crystal & symmetry & case & theory & ⁴⁷Ti quadrupolar coupling constant [MHz] & local spin population from Voronoi analysis [electrons] \\
\hline
rutile titania & P4$_2$/mnm, #136 & gallium–vacancy defect pair (Ga$_\text{Ti}$–V$_\text{O}$), charge +2, spin 1/2, about C1 symmetry, nucleus: Ti with 6 O at 1.87 to 2.14 Å, 2.14 Å from the atom with the most spin & r2SCAN on HSE06 geometries & -20.9 & -0.022 \\